Computed values

[LDA] Sr2FeI6 [Fm-3m], 2 GPa: unit-cell parameter a = 10.26 angstrom, calculated density = 6.103 g/cc, mean nearest-neighbour distance = 2.760 angstrom, shortest I–neighbor distance in the first coordination shell = 2.512 angstrom, distance from iodine to the furthest atom in its first coordination sphere = 2.512 angstrom, ΔV/V_0 = -4.928 %
[r²SCAN] TaTi3Si4 [Pmmm]: unit-cell parameter a = 3.577 angstrom, b lattice parameter = 4.397 angstrom, cell parameter along the c axis = 7.536 angstrom, calculated density = 6.120 g/cc, mean nearest-neighbour distance = 2.592 angstrom, shortest Ti–neighbor distance in the first coordination shell = 2.576 angstrom
[PBEsol] Pd3NiGe4 [Pm], 2.5 GPa: unit-cell parameter a = 5.595 angstrom, b lattice parameter = 3.524 angstrom, cell parameter along the c axis = 6.061 angstrom, calculated density = 9.289 g/cc, mean nearest-neighbour distance = 2.427 angstrom, shortest Ge–neighbor distance in the first coordination shell = 2.396 angstrom
[PBEsol] LiNiOS [R3m]: unit-cell parameter a = 3.041 angstrom, cell parameter along the c axis = 16.48 angstrom, calculated density = 4.291 g/cc, mean nearest-neighbour distance = 2.054 angstrom, shortest Ni–neighbor distance in the first coordination shell = 2.075 angstrom, distance from nickel to the furthest atom in its first coordination sphere = 2.183 angstrom
[PBE] Ge3Si [P-4m2], -1% uniaxial strain along [001]: unit-cell parameter a = 4.023 angstrom, cell parameter along the c axis = 5.613 angstrom, calculated density = 4.496 g/cc, mean nearest-neighbour distance = 2.442 angstrom, shortest Si–neighbor distance in the first coordination shell = 2.432 angstrom, distance from silicon to the furthest atom in its first coordination sphere = 2.432 angstrom
[r²SCAN] HfZr4NbN6 [Cm]: unit-cell parameter a = 16.66 angstrom, b lattice parameter = 3.214 angstrom, cell parameter along the c axis = 5.582 angstrom, calculated density = 8.487 g/cc, mean nearest-neighbour distance = 2.248 angstrom, lattice parameter β (conventional cell) = 109.5 degrees
[PBE] PtNiAl3 [P3m1], biaxially strained by +3% in the (0001) plane: unit-cell parameter a = 4.275 angstrom, cell parameter along the c axis = 5.009 angstrom, calculated density = 7.009 g/cc, mean nearest-neighbour distance = 2.491 angstrom, shortest Pt–neighbor distance in the first coordination shell = 2.492 angstrom, distance from platinum to the furthest atom in its first coordination sphere = 2.898 angstrom
[PBE] Fe2Pt3Ni3 [Cmmm], 20 GPa: unit-cell parameter a = 7.401 angstrom, b lattice parameter = 7.428 angstrom, cell parameter along the c axis = 3.533 angstrom, calculated density = 14.93 g/cc, mean nearest-neighbour distance = 2.528 angstrom, shortest Ni–neighbor distance in the first coordination shell = 2.492 angstrom
[LDA] GaAl5P3Sb3 [Cm], +2% uniaxial strain along [010]: unit-cell parameter a = 21.04 angstrom, b lattice parameter = 4.165 angstrom, cell parameter along the c axis = 7.056 angstrom, calculated density = 3.762 g/cc, mean nearest-neighbour distance = 2.434 angstrom, shortest P–neighbor distance in the first coordination shell = 2.356 angstrom
[PBE] PrFe3Ni7 [R-3c]: unit-cell parameter a = 7.259 angstrom, cell parameter along the c axis = 19.74 angstrom
[PBE] MgZn5O6 [P31m], biaxially strained by -2.25% in the (0001) plane: unit-cell parameter a = 5.566 angstrom, cell parameter along the c axis = 5.394 angstrom, calculated density = 5.132 g/cc, mean nearest-neighbour distance = 1.979 angstrom, shortest Mg–neighbor distance in the first coordination shell = 1.964 angstrom, distance from magnesium to the furthest atom in its first coordination sphere = 1.980 angstrom
[PBEsol] Sc3Ta3Al2N2 [Amm2], +3% uniaxial strain along [100]: unit-cell parameter a = 8.871 angstrom, b lattice parameter = 3.181 angstrom, cell parameter along the c axis = 10.99 angstrom, calculated density = 8.136 g/cc, mean nearest-neighbour distance = 2.295 angstrom, shortest N–neighbor distance in the first coordination shell = 2.135 angstrom
[PBEsol] Ti2ZrSnO8 [I-4]: unit-cell parameter a = 4.930 angstrom, cell parameter along the c axis = 10.52 angstrom, calculated density = 5.635 g/cc, mean nearest-neighbour distance = 1.895 angstrom, shortest Ti–neighbor distance in the first coordination shell = 1.844 angstrom, distance from titanium to the furthest atom in its first coordination sphere = 1.861 angstrom
[rev-vdW-DF2] CrFeCl3Br3 [R3]: unit-cell parameter a = 6.207 angstrom, cell parameter along the c axis = 17.65 angstrom, calculated density = 3.840 g/cc, mean nearest-neighbour distance = 2.401 angstrom
[PBE] Ba3Ti2SnO9 [Pmm2]: unit-cell parameter a = 4.076 angstrom, b lattice parameter = 12.16 angstrom, cell parameter along the c axis = 4.200 angstrom, calculated density = 6.145 g/cc, mean nearest-neighbour distance = 2.134 angstrom
[PBEsol] GeSiO4 [C2/m]: unit-cell parameter a = 8.617 angstrom, b lattice parameter = 5.568 angstrom, cell parameter along the c axis = 8.644 angstrom, calculated density = 5.277 g/cc, mean nearest-neighbour distance = 1.807 angstrom, lattice parameter β (conventional cell) = 90.19 degrees